Calculated properties

compound, method, length of the breaking Ir-C bond in the transition state [angstrom], TS imaginary mode frequency with a frozen slab (absolute value) [cm⁻¹], "Q_ads^TS (Bader, net) [e]", zero-point energy correction to the forward activation energy [eV]
Ir(CH2CHCH2)(CO)3* dissociation into Ir(CO)3* and CH2CHCH2* on the Al/Ir-terminated IrAl(110) surface, rev-vdW-DF2, 3.47, 49, -1.25, -0.05
reaction Ir(EtCp)(CO)* → Ir(EtCp)* + CO* on Ir(111), rev-vdW-DF2, 2.48, 98, 0.22, -0.01